Computed values

HfV2C2 (R-3m, no. 166) by DFT (PBEsol) -> lowest optical phonon at the zone centre (negative if imaginary) 149.4 cm⁻¹
boron monophosphide (P42/mnm, no. 136) by BLYP -> lowest optical phonon at the zone centre (negative if imaginary) 116.6 cm⁻¹
HfIrCuAl (F-43m, no. 216) by MACE-MPA-0 (machine-learned potential) -> lowest optical phonon at the zone centre (negative if imaginary) 91.79 cm⁻¹
Ta2InC (R3m, no. 160) by PET-OMAD-S (machine-learned potential) -> lowest optical phonon at the zone centre (negative if imaginary) 84.31 cm⁻¹
ZrSSe (P-3m1) by HSE06+D3(BJ) -> lowest optical phonon at the zone centre (negative if imaginary) 34.82 cm⁻¹
Al5NAs4 (Imm2, no. 44), constrained to the Ga5NAs4 lattice by r2SCAN meta-GGA -> lowest optical phonon at the zone centre (negative if imaginary) -44.87 cm⁻¹
LiBaSrO6I (R3, no. 146) by r2SCAN meta-GGA (remark: doubtful) -> lowest optical phonon at the zone centre (negative if imaginary) 49.07 cm⁻¹, mean electronic relative permittivity 3.454, long-wavelength refractive index (mean over directions) 1.859
BeCdSn2Sb4 (I-4, no. 82) by DFT (PBEsol) -> lowest optical phonon at the zone centre (negative if imaginary) 42.83 cm⁻¹
MgAgCu2 (I4/mmm, no. 139) by HSE06 hybrid DFT -> lowest optical phonon at the zone centre (negative if imaginary) 120.9 cm⁻¹
SrYZn (I4/mmm, no. 139) by HSE06 hybrid DFT -> lowest optical phonon at the zone centre (negative if imaginary) 58.47 cm⁻¹
Ga2AlB2N5 (R3m, no. 160) by r2SCAN meta-GGA -> lowest optical phonon at the zone centre (negative if imaginary) 97.58 cm⁻¹
Zr6Al3CN2 (C2/m, no. 12) by HSE06 hybrid DFT -> lowest optical phonon at the zone centre (negative if imaginary) 125.7 cm⁻¹